Computed values

With r²SCAN ΔSCF on r²SCAN+rVV10 geometries, we obtain for a C atom (in C3H8ClOSi; bonded to 2 H and 2 C) of the adsorbed product of the step O-Si(nPr)Cl2* + H2O → O-Si(nPr)Cl(OH)* + HCl (earlier: Si(nPr)Cl3 binds at O-H and loses Cl as HCl) on α-cristobalite SiO₂(101) surface with 4.9 single silanol groups per nm² (surface concentration Γ = 0.61 nm⁻²) (remark: its lab check passed, but had no case like this; the product may have lower forms) a C 1s core-level binding energy (CLBE, from the surface's pre-adsorption vacuum level, aligned to one measured peak) of 290.29 eV.